[DFT (r2SCAN)] ScCr2Al4 (I4/mmm): modulus of the chromium nuclear quadrupole coupling e²Qq/h = 10.5 MHz, highest ν_NQR(Cr) = 5.23 MHz, EFG tensor eigenvalue V_zz for Al = -1.15 ×10²¹ V/m², (V_xx − V_yy)/V_zz at the Al site = 0.14, modulus of the aluminum nuclear quadrupole coupling e²Qq/h = 4.09 MHz, highest ν_NQR(Al) = 1.22 MHz
[DFT (r2SCAN)] CaSr3 (I4/mmm, No. 139): formation energy from the elements = 0.01 eV per atom
[DFT (r2SCAN)] ZnNi2MnN (P4/mmm, No. 123): mean interband ε″ (800–2500 nm) = 24
[DFT (r2SCAN)] Ir6WNb (P4/mmm, No. 123): imaginary dielectric function ε_2 (interband only) at 0.5 eV = 12, imaginary dielectric function ε_2 (interband only) at 0.75 eV = 26, imaginary dielectric function ε_2 (interband only) at 1 eV = 38, imaginary dielectric function ε_2 (interband only) at 1.25 eV = 46, imaginary dielectric function ε_2 (interband only) at 1.5 eV = 41, imaginary dielectric function ε_2 (interband only) at 2 eV = 46